DFT results

Task: estimate the DFT (r2SCAN) result for tetragonal intermetallic Pt₆AuIn in P4/mmm, tetragonal.
Answer: volume 16.0 Å³/atom

Task: estimate the r²SCAN+U result for rhombohedral ordered In₀.₅Ga₀.₅CrO₃ in R3, rhombohedral.
Answer: electron effective mass 1.80 m_e

Task: estimate the DFT (r2SCAN) result for tetragonal intermetallic Mg₂Rh₃In in P4/mmm, tetragonal.
Answer: states at the Fermi level 0.39 per eV per atom

Q: What does r²SCAN+rVV10 shifted to the HSE06 gap give for C10H16BrCuN4Se2 in C2/c?
A: The refractive index at 589 nm (at 27° from c) is 1.72, the refractive index at 589 nm (at 36° from a) is 1.86 and the refractive index at 589 nm (along b) is 2.01.

Task: estimate the DFT (r2SCAN) result for Pd6S in P-31c.
Answer: plasma frequency 3.36 eV, rms Fermi velocity 3.43 ×10⁵ m/s, resistivity times mean free path 16.1 ×10⁻¹⁶ Ω m², lowest plasma frequency 3.01 eV, highest plasma frequency 3.53 eV and resistivity times mean free path along best axis 15.6 ×10⁻¹⁶ Ω m²

Q: What does r²SCAN+rVV10 give for C11H18O3S2 in C2?
A: The mean Bader charge (C) is 0.25 e, the mean Bader charge (H) is 0.04 e, the mean Bader charge (O) is -1.15 e and the mean Bader charge (S) is -0.02 e.

Q: What does GW (G0W0 from r²SCAN) give for double perovskite La₂MgGeO₆?
A: The quasiparticle weight at valence top is 0.78 and the quasiparticle weight at conduction bottom is 0.81.

Q: What does DFT (r2SCAN) give for monoclinic magnesium zirconium tantalum nitride (Mg₂ZrTa₃N₆) in C2/m, monoclinic?
A: The width of hyperbolic range is 0.51 eV and the mean interband ε2 from 800 to 2500 nm is 21.

Task: estimate the r²SCAN+U result for tetragonal titanium tantalum vanadium oxide (TiTaVO₆) in P4₂nm, tetragonal.
Answer: nearest neighbours (Ti–O) 1.95 Å, nearest neighbours (Ta–O) 1.97 Å and nearest neighbours (V–O) 2.01 Å

Q: What does DFT (r2SCAN) give for MgInIO6 in P-31c?
A: The mean Bader basin volume (Mg) is 5.2 Å³, the mean Bader basin volume (In) is 11.5 Å³, the mean Bader basin volume (I) is 8.3 Å³ and the mean Bader basin volume (O) is 13.6 Å³.

Q: What does DFT (r2SCAN) give for triclinic intermetallic ZrPd₈Bi₂ in P-1, triclinic?
A: The states at the Fermi level per eV per atom of its element (Zr 4d) is 0.73, the states at the Fermi level per eV per atom of its element (Pd 4d) is 0.28, the states at the Fermi level per eV per atom of its element (Bi 6s) is 0.073 and the states at the Fermi level per eV per atom of its element (Bi 6p) is 0.41.

Q: What does hybrid DFT (HSE06) give for monoclinic intermetallic Fe₅Pd₂Pt₅ in C2/m, monoclinic?
A: The calculated band gap is 0.00 eV.

Task: estimate the DFT (r2SCAN) result for tetragonal intermetallic Ni₂IrPd in P4/mmm, tetragonal.
Answer: sizes of spin moments (with spin-orbit coupling, Ni) 0.74 μB

Task: estimate the r²SCAN+rVV10 result for Ba2PmInS5 in Cmc21.
Answer: electron density of states mass 0.36 m_e, effective density of conduction states at 300 K 5.4e+18 per cm³, distance to the next conduction band 0.31 eV, hole mass 1.2 m_e, hole density of states mass 1.5 m_e and effective density of valence states at 300 K 4.7e+19 per cm³

Q: What does DFT (r2SCAN) give for BaMg6Ge2 in P4/mmm?
A: The quadrupole coupling size (Ge) is 61.0 MHz and the highest NQR line (Ge) is 10.2 MHz.

Q: What does DFT (r2SCAN) give for cubic NiPt(CN)₆ in Fm-3m, cubic?
A: The electrons per atom (filled shells, Ni 3d) is 8.2, the band centre from the valence band top (filled shells, Ni 3d) is -1.09 eV, the electrons per atom (filled shells, Pt 5d) is 8.2, the band centre from the valence band top (filled shells, Pt 5d) is -5.49 eV, the electrons per atom (filled shells, C 2p) is 2.5 and the band centre from the valence band top (filled shells, C 2p) is -3.57 eV.